DFT results

[optB88-vdW] fluorite-type lutetium dihydride [Fm-3m], neutral Vac_Lu, supercell of 24 atoms: density of electronic states g(E) within roughly 0.4 eV on either side of the Fermi level = 0.199 states/eV per atom
[PBEsol] CoICl, two-dimensional structure: density of electronic states g(E) within roughly 0.4 eV on either side of the Fermi level = 0.972 states/eV per atom, spin polarization ratio near the Fermi energy = -19.92 %, maximum local spin moment = 2.255 Bohr magnetons
[LDA] Hf3ZrN4 [I4/mmm], neutral Vac_N (next to 4 Hf and 2 Zr), supercell of 32 atoms: density of electronic states g(E) within roughly 0.4 eV on either side of the Fermi level = 0.323 states/eV per atom
[vdW-DF-cx] CaCu5 [P6/mmm]: density of electronic states g(E) within roughly 0.4 eV on either side of the Fermi level = 0.391 states/eV per atom
[PBE] Pt2HgSe3 [P-3m1], Au_Pt (6-fold site), dopant: Au, 25%: density of electronic states g(E) within roughly 0.4 eV on either side of the Fermi level = 0.284 states/eV per atom
[PBEsol] Hf2TiIrSi4 [Pm]: density of electronic states g(E) within roughly 0.4 eV on either side of the Fermi level = 0.471 states/eV per atom
[vdW-DF-cx] SrPbGe2O6 [P4/mmm], neutral O interstitial, 30-atom cell (remark: doubtful: the average over energy may be far from the value at the Fermi level itself, and can even change the other way): density of electronic states g(E) within roughly 0.4 eV on either side of the Fermi level = 0.011 states/eV per atom
[PBEsol] WRuO4 [Cmmm], -2% biaxial strain in the (010) plane, {110} in the parent tetragonal cell: density of electronic states g(E) within roughly 0.4 eV on either side of the Fermi level = 0.463 states/eV per atom
[rev-vdW-DF2] Mo3ReS8, sheet: density of electronic states g(E) within roughly 0.4 eV on either side of the Fermi level = 0.290 states/eV per atom
[LDA] VSe2 (vanadium(IV) selenide) [P-3m1], at a (0001) biaxial strain of +1.5%: density of electronic states g(E) within roughly 0.4 eV on either side of the Fermi level = 0.679 states/eV per atom, maximum local spin moment = 0.521 Bohr magnetons
[LDA] Ti3NbN4 [R-3m], W_Nb, 1-in-4 replacement: density of electronic states g(E) within roughly 0.4 eV on either side of the Fermi level = 0.409 states/eV per atom
[AM05] NbSiC2 [P3m1]: density of electronic states g(E) within roughly 0.4 eV on either side of the Fermi level = 0.272 states/eV per atom
[PBEsol] NiSi2 [Immm], under +2% of biaxial strain in the (110) plane: density of electronic states g(E) within roughly 0.4 eV on either side of the Fermi level = 0.299 states/eV per atom
[r2SCAN+rVV10] WMoN2 [Cm]: density of electronic states g(E) within roughly 0.4 eV on either side of the Fermi level = 0.439 states/eV per atom
[r2SCAN] NbSSe, two-dimensional structure (remark: doubtful): density of electronic states g(E) within roughly 0.4 eV on either side of the Fermi level = 0.682 states/eV per atom
[LDA] Ni6CuAgAl8 [Cmmm]: density of electronic states g(E) within roughly 0.4 eV on either side of the Fermi level = 0.316 states/eV per atom
[LDA] FeB-type YNi: density of electronic states g(E) within roughly 0.4 eV on either side of the Fermi level = 0.756 states/eV per atom
[PBE] Nb2MoN3 [P-6m2]: density of electronic states g(E) within roughly 0.4 eV on either side of the Fermi level = 0.312 states/eV per atom
[PBEsol] Ru2ZnGe [P4/mmm], neutral O_i, supercell of 32 atoms: density of electronic states g(E) within roughly 0.4 eV on either side of the Fermi level = 0.731 states/eV per atom
[PBE] HfMoCo2Si2 [Pmn2_1] (remark: doubtful: the average over energy may be far from the value at the Fermi level itself, and can even change the other way): density of electronic states g(E) within roughly 0.4 eV on either side of the Fermi level = 0.629 states/eV per atom
[TPSS] YRe2SiC [Cmcm]: density of electronic states g(E) within roughly 0.4 eV on either side of the Fermi level = 0.479 states/eV per atom
[GFN1-xTB (tight binding)] NbW2MoSe8 [Imm2]: density of electronic states g(E) within roughly 0.4 eV on either side of the Fermi level = 0.315 states/eV per atom, G_Hill = 29.00 GPa, polycrystalline Young's modulus (Hill) = 73.40 GPa, Hill-averaged Poisson ratio = 0.266
[revPBE] Hf5ZrN6 [C2/m]: density of electronic states g(E) within roughly 0.4 eV on either side of the Fermi level = 0.284 states/eV per atom
[optB88-vdW] CuAuAgSn [F-43m]: density of electronic states g(E) within roughly 0.4 eV on either side of the Fermi level = 0.248 states/eV per atom